| formula | space group | functional | result |
|---|---|---|---|
| YTlCs$_{2}$F$_{6}$ | #225 | r²SCAN | nearest neighbours (Y–F) 2.16 Å; nearest neighbours (Tl–F) 2.66 Å; nearest neighbours (Cs–F) 3.42 Å |
| La2CuScTe5 | Cmc2_1, no. 36 | r²SCAN+rVV10 | nearest neighbours (Cu–Te) 2.58 Å; nearest neighbours (Sc–Te) 2.79 Å; nearest neighbours (La–Te) 3.21 Å |
| AuRb$_{3}$Si$_{4}$ | #59 | r²SCAN | nearest neighbours (Si–Si) 2.39 Å; nearest neighbours (Au–Si) 2.52 Å; nearest neighbours (Rb–Au) 3.45 Å |
| SrNp(PO4)2 | Cmce | r²SCAN | nearest neighbours (P–O) 1.52 Å; nearest neighbours (Np–O) 2.21 Å; nearest neighbours (Sr–O) 2.61 Å |
| ZrPdIn | P63/mmc | r²SCAN | nearest neighbours (Pd–In) 2.74 Å; nearest neighbours (Zr–Zr) 2.91 Å |
| MoPuPaO$_{6}$ | #163 | r²SCAN+U | nearest neighbours (Mo–O) 2.12 Å; nearest neighbours (Pa–O) 2.19 Å; nearest neighbours (Pu–O) 2.28 Å |
| Sr2CmRuO6 | P21/c | r²SCAN | nearest neighbours (Ru–O) 1.96 Å; nearest neighbours (Cm–O) 2.28 Å; nearest neighbours (Sr–O) 2.53 Å |
| Sn$_{2}$Rh$_{3}$La | #191 | r²SCAN | nearest neighbours (Rh–Sn) 2.64 Å; nearest neighbours (La–Sn) 3.38 Å |
| Y$_{2}$Ba$_{2}$Ge$_{4}$O$_{13}$ | #15 | r²SCAN | nearest neighbours (Ge–O) 1.72 Å; nearest neighbours (Y–O) 2.26 Å; nearest neighbours (Ba–O) 2.68 Å |
| LiNaCsP | #160 | r²SCAN+rVV10 | nearest neighbours (Li–P) 2.67 Å; nearest neighbours (Na–Li) 2.82 Å; nearest neighbours (Cs–Na) 3.47 Å |
| BaSm2Te4 | Pnma | r²SCAN+rVV10 | nearest neighbours (Sm–Te) 3.09 Å; nearest neighbours (Ba–Te) 3.55 Å |
| CoPt5Bi | P4/mmm | r²SCAN | nearest neighbours (Co–Pt) 2.73 Å; nearest neighbours (Pt–Pt) 2.73 Å; nearest neighbours (Pt–Bi) 2.85 Å |